When CsBi2Br7 (P-1) is calculated with r2SCAN+rVV10 (remark: without LO-TO splitting), the highest-frequency Γ mode without LO–TO splitting is 194 cm⁻¹. When alpha-Zr2N2S is calculated with r²SCAN (remark: without LO-TO splitting), the highest-frequency Γ mode without LO–TO splitting is 587 cm⁻¹.